When Ta2GaAlSr4O12 (P4/m, tetragonal) is calculated with GGA-PBEsol, the electron effective mass m* is 1.01 m_0.

We ran GGA-PBE on Ag2NaLiO2 (C2/c, monoclinic) and found that its electron effective mass m* is 1.05 m_0.

When a sheet of SnPtSe4 (C2/m) (1 layer) is calculated with rev-vdW-DF2, the electron effective mass m* is 0.44 m_0.

We ran GGA-PBE on Ca3SSe2 (P-6m2) and found that its electron effective mass m* is 0.57 m_0.

When Al5P2As3 (R3m, rhombohedral) is calculated with GGA-PBE, the electron effective mass m* is 0.34 m_0.

When TiAg2KCsTe4 (Pma2, orthorhombic) is calculated with r²SCAN, the electron effective mass m* is 1.05 m_0.

When ZrHfGeSiO8 (I-4, tetragonal) is calculated with PW91, the electron effective mass m* is 1.46 m_0.

When SrBiSbO6 (P312) is calculated with GGA-PBE, the electron effective mass m* is 0.45 m_0.

We ran DFT-LDA on an ultrathin sheet of WSeTe (P-3m1, trigonal) (2-layer stack) and found that its electron effective mass m* is 0.31 m_0.

We ran PBE+D3(BJ) on AlInO3 (C2/m, monoclinic) and found that its electron effective mass m* is 0.28 m_0.

We ran GGA-PBE on Ge2HfSiN4O2 (P1, triclinic) and found that its electron effective mass m* is 0.46 m_0.

We ran GGA-PBEsol on Cs3SbAsI9 (P3m1) and found that its electron effective mass m* is 0.22 m_0.

When Al3Ga2P2As3 (Cm, monoclinic) is calculated with GGA-PBE, the electron effective mass m* is 0.26 m_0.

We ran GLLB-SC on an ultrathin sheet of MoWS2Te2 (Cm, monoclinic) (2-layer stack) and found that its electron effective mass m* is 0.48 m_0.

We ran PBE+D3(BJ) on BiSbSTe2 (R3m, rhombohedral) and found that its electron effective mass m* is 0.17 m_0.

We ran r²SCAN+D3(BJ) on an ultrathin sheet of BiTeCl (P63mc, hexagonal) (1L) and found that its electron effective mass m* is 0.16 m_0.

We ran GGA-PBEsol on SnGeSi2O8 (P-1, triclinic) and found that its electron effective mass m* is 0.31 m_0.

We ran WC on WIn3Al3O12 (R3, rhombohedral) and found that its electron effective mass m* is 0.35 m_0.

We ran r²SCAN+rVV10 on a sheet of CdCl2 (P-4m2) (3 layers) and found that its electron effective mass m* is 0.42 m_0.

We ran WC on InCu2ScO4 (P-3m1, trigonal) and found that its electron effective mass m* is 0.49 m_0.

We ran PBE+D3(BJ) on BiSbI6 (R3) and found that its electron effective mass m* is 0.50 m_0.

We ran DFT-LDA on Pb3ZrSn2O9 (Amm2) and found that its electron effective mass m* is 0.47 m_0.

When Au2Cs2Br3Cl3 (Fmm2, orthorhombic) is calculated with DFT-LDA, the electron effective mass m* is 0.30 m_0.

When Zn2SnGeO6 (C2/m) is calculated with DFT-LDA, the electron effective mass m* is 0.22 m_0.